DFT results

With vdW-DF2, we obtain for tetragonal Pt9InSn2 (P4/mmm) a DOS near EF (about ±0.4 eV) of 0.460 states/eV per atom. With HSE06, we obtain for cubic NaBaHgBi (F-43m) a computed direct gap Eg,dir of 1.076 eV. With optPBE-vdW, we obtain for a S_Te center (site 3 of 3) in trigonal HfZr2Se3Te3 (P3m1) (1 of 12 replaced) (remark: doubtful: it includes the strain energy of another functional's geometry) an energy of substitution of -1.3 eV. Calculations on Na2InRhO4 (P2/m) with r2SCAN yield a lattice parameter a of 5.466 Å, a cell parameter along the b axis of 3.179 Å and a c lattice constant of 5.622 Å.